Formula, Space group, Case, experiment, Method, Remark, Result
trigonal zinc telluride, P3m1, -, ZnTe (F-43m): band gap 2.3 eV (bulk), hybrid DFT (HSE06), -, calculated E_g 2.37 eV
orthorhombic Ca3GeO, Imma, "under biaxial strain of +2.25% in the (001) plane, other dimensions fixed", -, MACE-MPA-0+D3(BJ) (machine-learned potential), -, lowest optical-branch frequency at the BZ center (negative for an imaginary mode) -47.14 cm^-1
half-Heusler CoTiAs, -, -, -, DFT-PBEsol, -, electron band mass 2.71 m₀
In3Ga2P4As, Imm2, -, -, hybrid DFT (HSE06), -, E_f -0.38 eV atom⁻¹
monoclinic BiGaS2, P2/c, -, -, hybrid DFT (HSE06), -, D(E) averaged from about 0.2 eV below to about 0.2 eV above E_F 0.084 states/eV per atom
tetragonal PtNiRh10, I4/mmm, -, -, DFT (r2SCAN), -, D(E) averaged from about 0.4 eV below to about 0.4 eV above E_F 1.312 states/eV per atom; spin polarisation near the Fermi level -3.00 %; highest Γ-point phonon frequency of the simulation cell 231.2 cm^-1; maximum atom-resolved spin moment 0.988 μ_B; ΔH_mix relative to Rh5Pt (P4/mmm) and Rh5Ni (P4/mmm) -12.54 meV/atom
orthorhombic CuIrRuNb, Pmmm, -, -, mBEEF, -, calculated E_g 0.00 eV
hexagonal SnAlLa, P-6m2, -, -, DFT-PBEsol, doubtful, Fermi velocity averaged over the Fermi surface 3.767 10⁵ m/s
TaIr2Cu, P4/mmm, -, -, SevenNet-l3i5 (machine-learned potential), -, C44 89.84 GPa; Poisson's ratio (Voigt–Reuss–Hill average) 0.373; longitudinal acoustic velocity (polycrystalline average) 4.652 km/s; shear sound speed (polycrystalline) 2.092 km/s; θ_D from the mean sound velocity 286.4 K
Sn2PtS3Se3, Cm, -, -, optB88-vdW, -, hole effective mass m_h* harmonically averaged over directions 0.631 m₀
Ge3As4, I-43d, -, -, DFT-PBEsol, -, E_f 0.18 eV atom⁻¹
monoclinic PbSnCu4Se6, Cm, -, -, DFT-PBEsol, without LO-TO splitting, maximum zone-center phonon frequency (no LO-TO splitting) 217 cm^-1